Computed values

Task: estimate the optB88-vdW on rev-vdW-DF2 geometries result for an ordered monolayer of the thiol C6HF5S (R-SH → RS* + ½ H2, R = pentafluorophenyl) on pristine Cu(100) (remark: this kind of calculation missed its lab check; without the metal adatoms that real thiolates bind).
Answer: packing density with the lowest energy per molecule (out of 2.63, 3.16 and 3.94) 3.94 molecules/nm²

Q: What does optB88-vdW on rev-vdW-DF2 geometries give for an ordered monolayer of the thiol C8H18S (R-SH → RS* + ½ H2, R = octyl) on bare WC(0001), ending in W (remark: this kind of calculation missed its lab check)?
A: The packing density with the lowest energy per molecule (out of 3.9, 4.55 and 5.47) is 3.90 molecules/nm².